Calculations on MnNi₂CuN (P4/mmm) with r2SCAN yield a formation energy of -0.2 eV per atom. With r2SCAN, we obtain for KTiTaO₅ (Pnma) a formation energy of -3.1 eV per atom.